Calculated properties

crystal; case; method; remark; highest harmonic wavenumber [cm-1]
[SbCl(OH)2](aq); TPY-3 geometry, singlet spin state; B3LYP-D4/C-PCM with no outer waters; -; 3747
[Co(C5H7O2)(H2O)4]²⁺ dissolved in water; "octahedral, quintet, ligand bound by 2 carbonyl O; ligand, in any protonation state: acetylacetonate"; B3LYP-D4/C-PCM with no outer waters; a ligand is largely a radical, so the oxidation state is only formal; 3824
aqueous [Hf(C4H3O6)(OH)3(H2O)]²⁻; "distorted octahedral, singlet, ligand bound by 1 alcohol O and 1 carboxyl O, protonated at alcohol O; ligand, in any protonation state: L-tartrate"; B3LYP-D4/C-PCM with no outer waters; -; 3842
aqueous [Ir(NH3)3(H2O)3]³⁺; octahedral, singlet; B3LYP-D4/C-PCM with no outer waters; -; 3771
[Ga(H2PO2)(H2O)5]²⁺ dissolved in water; "octahedral, singlet, ligand bound by 1 O; ligand, in any protonation state: hypophosphite"; B3LYP-D4/C-PCM with no outer waters; -; 3790
aqueous [PO4]³⁻; tetrahedral, singlet; B3LYP-D4/C-PCM with no outer waters; -; 947
molecule of NH3 in an aqueous environment; singlet; B3LYP-D4/C-PCM with no outer waters; -; 3576
[Pb(HO2)(H2O2)(OH)](aq); "distorted trigonal pyramidal, singlet, ligand bound by 1 O and 1 OH, protonated at O ×2 and coordinated O; ligand, in any protonation state: peroxide"; B3LYP-D4/C-PCM with no outer waters; -; 3786